DFT results

Q: What does r²SCAN give for Gd3MnGaS7 in P63?
A: The per-atom electron population of the occupied Gd(5d) states is 1.8, the per-atom electron population of the occupied Gd(4f) states is 7.1, the mean energy of the filled gadolinium 4f states measured from the valence band edge is -5.02 eV, the per-atom electron population of the occupied Mn(3d) states is 5.3, the mean energy of the filled manganese 3d states measured from the valence band edge is -2.67 eV and the per-atom electron population of the occupied Ga(4s) states is 0.9.

Q: What does r2SCAN+rVV10 give for ScTeSe4 in No. 12?
A: The per-atom electron population of the occupied Sc(3d) states is 1.6, the per-atom electron population of the occupied Te(5s) states is 1.9, the band center ε_5s − E_F of occupied Te states is -11.92 eV, the per-atom electron population of the occupied Te(5p) states is 3.2, the per-atom electron population of the occupied Se(4p) states is 4.5 and the band center ε_4p − E_F of occupied Se states is -2.14 eV.

Task: estimate the r²SCAN result for Pt2Cu5Ge in No. 55.
Answer: per-atom electron population of the occupied Ge(4p) states 3.1 and band center ε_4p − E_F of occupied Ge states -5.14 eV

Task: estimate the r²SCAN result for AmHg2Cd in No. 225.
Answer: per-atom electron population of the occupied Am(6d) states 3.0, band center ε_6d − E_F of occupied Am states -2.65 eV, per-atom electron population of the occupied Am(5f) states 6.8, band center ε_5f − E_F of occupied Am states -0.63 eV, per-atom electron population of the occupied Hg(5d) states 9.9 and band center ε_5d − E_F of occupied Hg states -7.59 eV

Task: estimate the r²SCAN result for KYC8O8 in P4/mcc.
Answer: per-atom electron population of the occupied O(2p) states 4.7 and mean energy of the filled oxygen 2p states measured from the valence band edge -4.60 eV

Task: estimate the r²SCAN result for Sr2Zn4GaSi3 in No. 115.
Answer: per-atom electron population of the occupied Si(3p) states 3.9 and band center ε_3p − E_F of occupied Si states -2.83 eV

Task: estimate the r2SCAN+U result for MgCdPu2O8 in No. 65.
Answer: per-atom electron population of the occupied O(2p) states 4.6 and mean energy of the filled oxygen 2p states measured from the valence band edge -2.73 eV

Q: What does r²SCAN give for Pd4Zn8In in No. 25?
A: The per-atom electron population of the occupied Pd(4d) states is 9.5, the band center ε_4d − E_F of occupied Pd states is -3.40 eV, the per-atom electron population of the occupied Zn(3d) states is 10, the band center ε_3d − E_F of occupied Zn states is -7.73 eV, the per-atom electron population of the occupied In(5s) states is 1.3 and the band center ε_5s − E_F of occupied In states is -5.97 eV.

Task: estimate the r²SCAN result for Sc2RhGeSi in C2/m.
Answer: per-atom electron population of the occupied Sc(3d) states 1.8, band center ε_3d − E_F of occupied Sc states -2.07 eV, per-atom electron population of the occupied Rh(4d) states 8.4, band center ε_4d − E_F of occupied Rh states -3.21 eV, per-atom electron population of the occupied Ge(4s) states 1.4 and band center ε_4s − E_F of occupied Ge states -8.95 eV

Q: What does r²SCAN give for LaNb3O9 in P21/m?
A: The per-atom electron population of the occupied O(2p) states is 4.8 and the mean energy of the filled oxygen 2p states measured from the valence band edge is -1.98 eV.

Task: estimate the r²SCAN result for Sr3Cu2Zn4 in C2/m.
Answer: per-atom electron population of the occupied Cu(3d) states 9.9, band center ε_3d − E_F of occupied Cu states -2.99 eV, per-atom electron population of the occupied Zn(3d) states 10 and band center ε_3d − E_F of occupied Zn states -7.39 eV

Task: estimate the r²SCAN result for Nb2Ru5CuB2 in No. 127.
Answer: per-atom electron population of the occupied B(2p) states 2.4 and band center ε_2p − E_F of occupied B states -4.49 eV

Q: What does r2SCAN+rVV10 give for Cs2Zn5(HPO4)6·4H2O in P-1?
A: The per-atom electron population of the occupied Cs(5p) states is 6.0, the mean energy of the filled cesium 5p states measured from the valence band edge is -5.70 eV, the per-atom electron population of the occupied Zn(3d) states is 9.9, the mean energy of the filled zinc 3d states measured from the valence band edge is -3.54 eV, the per-atom electron population of the occupied H(1s) states is 0.4 and the mean energy of the filled hydrogen 1s states measured from the valence band edge is -7.11 eV.

Q: What does r²SCAN give for LaNiPdSnSb in No. 129?
A: The per-atom electron population of the occupied Sb(5s) states is 1.5, the band center ε_5s − E_F of occupied Sb states is -10.12 eV, the per-atom electron population of the occupied Sb(5p) states is 3.6 and the band center ε_5p − E_F of occupied Sb states is -3.60 eV.

Q: What does r²SCAN give for WCoRuIr in No. 47?
A: The per-atom electron population of the occupied W(5d) states is 4.8, the band center ε_5d − E_F of occupied W states is -3.78 eV, the per-atom electron population of the occupied Co(3d) states is 7.8, the band center ε_3d − E_F of occupied Co states is -2.09 eV, the per-atom electron population of the occupied Ru(4d) states is 7.3 and the band center ε_4d − E_F of occupied Ru states is -3.22 eV.

Q: What does r²SCAN give for Sr3CaAg4 in Pm?
A: The per-atom electron population of the occupied Ag(4d) states is 9.9 and the band center ε_4d − E_F of occupied Ag states is -5.03 eV.